DFT results

## Br3I3LaNa3 (space group Cm, #8)
r2SCAN+rVV10 results
formation energy: -1.7 eV/atom

## Al6CoEuLa (space group F-43m, #216)
PBE results
formation energy: -0.4 eV/atom

## Cl4Hg2Ne (space group I-4, #82)
r2SCAN+rVV10 results
formation energy: -0.6 eV/atom

## CoCs2O2 (space group C2/c, #15)
r2SCAN results
formation energy: -1.2 eV/atom

## CaI2 (space group I41/amd)
r2SCAN+rVV10 results
formation energy: -1.8 eV/atom
measured: CaI2 (P-3m1): formation enthalpy = -533.5 kJ/mol (single crystal, 298 K)

## Hg2N3Ti4 (space group P-3m1, #164)
r2SCAN results
formation energy: -1.3 eV/atom

## Co5F14 (space group P-1, #2)
r2SCAN+U results
formation energy: -2.1 eV/atom

## Au2Hg3S4 (space group Pban, #50)
r2SCAN+rVV10 results
formation energy: -0.1 eV/atom

## CrF6Sc (space group R-3, #148)
r2SCAN results
formation energy: -3.7 eV/atom

## Co3Fe3LiP4 (space group P-6m2, #187)
r2SCAN results
formation energy: -0.5 eV/atom

## I2O6Se (space group C2/c, #15)
r2SCAN+rVV10 results
formation energy: -0.4 eV/atom

## Al2CuFe (space group I4/mmm, #139)
r2SCAN results
formation energy: -0.2 eV/atom